Q: What does HSE06 on r²SCAN geometries give for an In atom (bonded to 6 O; 3.66 Å from the defect) at interstitial H (charge -1; as H on metal; nearest metals Zn at 1.8 Å, In at 2.0 Å, Zn at 2.1 Å, Ga at 3.1 Å and Ga at 3.4 Å) in melt-quenched amorphous InGaZnO$_4$ (quench rate 3 K/ps) (remark: such values missed their lab check, which had only other elements; a learned potential made the glass; usually not the lowest form at this charge; includes a lasting rearrangement of the glass)?
A: The C_Q(¹¹⁵In) is -241 MHz.